Simulation summary

LDA predicts that the (100) face of La3Sn7 intermetallic in Cmmm (9.1 Å film) has a surface formation energy of 0.93 J m⁻².
PET-OMat-S (machine-learned potential) gives β-NaBH4(001) surface in P42/nmc (11.6 Å film) a surface formation energy of 0.12 J m⁻².
PET-OMat-S (machine-learned potential) gives the (100) face of InGa2Bi3 intermetallic in I-4m2 (7.0 Å film) a surface formation energy of 0.29 J m⁻².
PET-OMAD-S (machine-learned potential) predicts that the (10-10) surface of HfTi2N3 in P-3m1 (10.7 Å film) has a surface formation energy of 2.91 J m⁻².
GGA-PBE gives the (0001) surface of beta-Sn3N4 in P63/m (3.5 Å film) a surface formation energy of 0.79 J m⁻².
r²SCAN gives the (110) surface of alpha-CsCl in Pm-3m (23.0 Å film) (remark: doubtful: it includes the strain energy of another functional's geometry) a surface formation energy of 0.18 J m⁻².
LDA gives the (100) face of calcium manganese oxide CaMnO3 in Pnma (10.6 Å film) (remark: not the ground state; doubtful: it includes the strain energy of another functional's geometry) a surface formation energy of 1.48 J m⁻².
LDA gives TiSiO4(010) surface in Pmc21 (15.3 Å film) (remark: doubtful: it includes the strain energy of another functional's geometry) a surface formation energy of 1.56 J m⁻².
MACE-MPA-0 (machine-learned potential) predicts that body-centered cubic Mo(110) surface (6.6 Å film) has a surface formation energy of 2.83 J m⁻². Experiment gives Mo (bcc, Im-3m) a mean surface energy of 2.2 J/m².
MACE-MPA-0 (machine-learned potential) gives Pb3SSe2(11-20) surface in P-3m1 (6.5 Å film) a surface formation energy of 0.43 J m⁻².
vdW-DF-C09 gives FeB-type MnB(001) surface (6.1 Å film) (remark: doubtful: it includes the strain energy of another functional's geometry) a surface formation energy of 4.09 J m⁻².
GGA-PBE gives the (110) face of K2TlIn intermetallic in F-43m (8.7 Å film) a surface formation energy of 0.20 J m⁻².
WC gives the (11-20) face of lithium hafnium fluoride Li2HfF6 in P-31m (7.5 Å film) (remark: doubtful: it includes the strain energy of another functional's geometry) a surface formation energy of 1.08 J m⁻².
GGA-PBE gives rock-salt SrTe(110) surface (4.7 Å film) a surface formation energy of 0.51 J m⁻².
r²SCAN gives the (110) surface of PdNiGe2 in Pmm2 (4.8 Å film) (remark: doubtful: it includes the strain energy of another functional's geometry) a surface formation energy of 0.76 J m⁻².
MEAM (force field) gives the (10-11) face of PdNi4 intermetallic in R-3m (6.7 Å film) a surface formation energy of 1.79 J m⁻².
PET-OMat-S (machine-learned potential) predicts that the (110) surface of Ta in Im-3m (7.0 Å film) has a surface formation energy of 2.27 J m⁻². When Ta (bcc, Im-3m) is measured, the mean surface energy is 2.9 J/m² (best value, extrapolated to 0 K).
PET-MAD-S 1.6 (machine-learned potential) gives the (11-20) face of K4PtPd intermetallic in R-3m (10.7 Å film) a surface formation energy of 0.26 J m⁻².
vdW-DF predicts that ordered Si0.5Ge0.5O2(100) surface in P21 (4.4 Å film) (remark: doubtful: it includes the strain energy of another functional's geometry) has a surface formation energy of 0.61 J m⁻².
SevenNet-0+D3(BJ) (machine-learned potential) predicts that the (100) surface of anatase-type SnO2 in I41/amd (8.0 Å film) has a surface formation energy of 1.08 J m⁻².
GGA-PBEsol predicts that the (100) face of nickel iridium silicide NiIrSi2 in Pmn21 (5.2 Å film) has a surface formation energy of 2.22 J m⁻².
r²SCAN gives ordered Sn2.5Ge0.5C2(11-20) surface in R3m (7.5 Å film) a surface formation energy of 1.17 J m⁻².
GGA-PBEsol predicts that Ga3PAsSb(010) surface in Imm2 (8.1 Å film) has a surface formation energy of 0.63 J m⁻².
GGA-PBE predicts that the (001) surface of MnP-type IrSi in Pnma (6.3 Å film) (remark: doubtful: it includes the strain energy of another functional's geometry) has a surface formation energy of 2.33 J m⁻².